Simulation summary

Ca8SnGeP2 in I4/mmm
functional: LDA
remark: without LO-TO splitting
highest phonon wavenumber at q = 0 (without LO–TO splitting): 228 cm⁻¹

rhombohedral Pb₂AgLiI₆ in No. 146, at 6 GPa
functional: r2SCAN
remark: without LO-TO splitting
highest phonon wavenumber at q = 0 (without LO–TO splitting): 292 cm⁻¹

orthorhombic Ga₂SeTe₂ in No. 44
functional: LDA
electron effective mass m*: 0.27 m_0

hexagonal GaInBP₃ in No. 186, -3% biaxial strain in the (0001) plane
functional: r²SCAN+rVV10
strain energy per atom: 21.23 meV/atom
half-trace of the in-plane stress tensor (compression negative): -6.295 GPa

hexagonal AlBaBO₃F₂ in No. 176
functional: r2SCAN
E_form: -3.5 eV atom⁻¹

LaTaSbO in P4/nmm
functional: LDA
near-Fermi-level density of states (DOS, window half-width ≈ 0.2 eV): 0.584 states/eV per atom

rhombohedral Ta₂AgLiSe₆ in No. 146
functional: PBEsol
lowest zone-center optical phonon frequency (negative if imaginary): 42.76 cm⁻¹

monoclinic Hg₂Cd₄Se₂TeS₃ in No. 5, at 4 GPa
functional: PET-MAD-S 1.6 (machine-learned potential)
mean atomic volume: 26 Å^3/atom

trigonal Al₂Mg₂S₂Se₃ in No. 164
functional: LDA
E_form: -1.2 eV atom⁻¹

tetragonal MgBaO₂ in No. 129
functional: SCAN
E_form: -2.9 eV atom⁻¹

monoclinic InAl₇O₁₂ in No. 6
functional: r2SCAN
calculated density: 3.662 g/cm3
average nearest-neighbor distance: 1.801 Å
lattice parameter a: 5.453 Å
b-axis length: 2.864 Å
∠(a, c) of the conventional cell: 91.36 deg
average first-shell bond length around the Al site: 2.249 Å

MgGeSb2O8 in C2/m
functional: MACE-MPA-0+D3(BJ) (machine-learned potential)
E_form: -1.7 eV atom⁻¹

L21 InPd₂Zr
functional: r2SCAN
E_form: -0.8 eV atom⁻¹

H2CdO2 in Cm, +2% biaxial strain in the (001) plane
functional: HSE06
theoretical minimum direct band gap: 3.532 eV

monoclinic PbHgAg₂STe₃ in No. 8
functional: r2SCAN
E_form: -0.1 eV atom⁻¹

monoclinic In₂AgAu in No. 6
functional: LDA
near-Fermi-level density of states (DOS, window half-width ≈ 0.2 eV): 0.280 states/eV per atom
mean carrier speed at the Fermi energy: 11.15 10⁵ m/s